1. surface reaction cyclo[CH(O)CHCHCHCHCH](a) → CHCHCHCHCHCHO(a) on the Rh(100) facet: rev-vdW-DF2 (remark: this method missed its lab check) activation energy from the adsorbed reactant 0.92 eV
2. decomposition of adsorbed CCCHCHCO to adsorbed CHCHCC and adsorbed CO on the Ir(100) surface: optB88-vdW//rev-vdW-DF2 (remark: the same calculation in rev-vdW-DF2 missed its lab check) activation energy from the adsorbed reactant 0.39 eV
3. the reaction Ru(acac)2(CO)2* → Ru(acac)2(CO)* + CO* on Ru(0001) precovered with 12.6 Si per nm², 1.59 nm² cell, acac: acetylacetonate: r²SCAN+rVV10//rev-vdW-DF2 (remark: the same calculation in rev-vdW-DF2 missed its lab check on clean surfaces' barriers; the surface itself rearranges; an adsorbed state may be short-lived; the layer has a lower arrangement that the search missed; the search may have missed a lower arrangement of the layer; DFT didn't follow the whole path) activation energy from the adsorbed reactant 1.11 eV
4. Al(Me-amd)Cl* → Al(Me-amd)* + Cl* on the Al/Ru-terminated RuAl(110) surface, Me-amd: N,N'-dimethylacetamidinate: r²SCAN+rVV10//rev-vdW-DF2 (remark: the same calculation in rev-vdW-DF2 missed its lab check; the slab's lower magnetic state isn't used) activation energy from the adsorbed reactant 0.17 eV
5. breakup of surface-bound SiH(CH3)3 into adsorbed SiH(CH3)2 and CH3 fragments on the (110) face of molybdenum already carrying 4.5 N(CH3)2 per square nanometer, surface cell area 1.12 nm²: r²SCAN+rVV10//rev-vdW-DF2 (remark: the same calculation in rev-vdW-DF2 missed its lab check on clean surfaces' barriers; the layer rearranges into a higher form than its reference, and a lower one may exist; the barrier may be too low, as DFT didn't follow the whole path) activation energy from the adsorbed reactant 2.05 eV, TS energy vs. gas-phase reactant 1.68 eV